When interstitial H in NbSi2 (P6222) (most stable site, H next to 2 Si and 2 Nb) is calculated with r2SCAN, the shortest H-Si interatomic distance is 1.87 Å, the shortest H-Nb interatomic distance is 1.91 Å and the distance between the H atom and the closest Si site of the perfect lattice is 1.73 Å.